Calculated properties

When MoPtSe2Te2 (P3m1) is calculated with rev-vdW-DF2, the V/N is 23.9 Å^3/atom.

When InGa3Se2S2 (P3m1) (+1.2% biaxial strain in the (0001) plane) is calculated with PBE+D3(BJ), the E(ε) − E(0) is 2.053 meV atom⁻¹ and the average in-plane stress (tensile positive) is 1.222 GPa.

We ran PET-OMat-S (machine-learned potential) on FeB-type TiSi (Pnma) (-3.6% uniaxial strain along [100], other dimensions held) and found that its E(ε) − E(0) is 13.57 meV atom⁻¹ and its tension-positive uniaxial stress is -8.303 GPa.

When HfV3O8 (P2/m) is calculated with LDA, the N(E) within ~0.4 eV of EF is 0.513 states/eV per atom, the spin polarisation in the vicinity of the Fermi level is 86.20 % and the highest spin magnetic moment among all atomic sites is 1.125 μ_B.

When Sn2SiGeO8 (Cmmm) is calculated with rigid-ion Morse (force field), the V/N is 10.4 Å^3/atom.

We ran PBE on CaGa2ZrO6 (I-42m) (at 5 GPa) and found that its calculated minimum vertical band gap is 2.813 eV.

Experimentally, GeO2 (rutile, P42/mnm) at ambient pressure has a highest zone-centre phonon of 870 cm⁻¹ (B2g Raman). When GeO2 (Pa-3) (at 6 GPa) is calculated with rigid-ion Morse (force field) (remark: without LO-TO splitting), the ω_max(Γ) is 935 cm^-1.

When In10GaSn (C2) (+1.2% biaxial strain in the (001) plane) is calculated with MACE-MPA-0 (machine-learned potential), the V/N is 26.7 Å^3/atom.

We ran rev-vdW-DF2 on WMoS2Se2 (P-6m2) (-1.2% biaxial strain in the (0001) plane) and found that its lattice strain perpendicular to the (0001) planes is 0.507 %.

We ran r²SCAN on TiSiN2O (Cc) (+1.2% biaxial strain in the (010) plane) and found that its longest center-to-vertex distance in the Ti coordination polyhedron is 1.941 Å and its lattice strain perpendicular to the (010) planes is -1.304 %.

When Sr2PbSnO6 (Fm-3m) is calculated with MS2 (remark: doubtful: it includes the strain energy of another functional's geometry), the ΔHf is -2.08 eV per atom.

When CdBi2 (I4122) is calculated with MS2, the V/N is 33.1 Å^3/atom.

We ran PBEsol on CdZnSi2O6 (R3) and found that its V/N is 9.8 Å^3/atom.

We ran LAK on Rb2Ni3S4 (Fmmm) (-2.25% uniaxial strain along [010], other dimensions held) (remark: doubtful) and found that its orientationally averaged effective hole mass (harmonic average) is 1.781 m_0.

We ran PBE on YGaTe2H2 (Pmm2) and found that its N(E) within ~0.2 eV of EF is 0.199 states/eV per atom.

Experimentally, InN (wurtzite, P63mc) has a density of 6810 kg/m³ (300 K). When B1 InN is calculated with PBEsol, the volumetric mass density is 8.509 g/cc and the cell length a is 4.650 Å.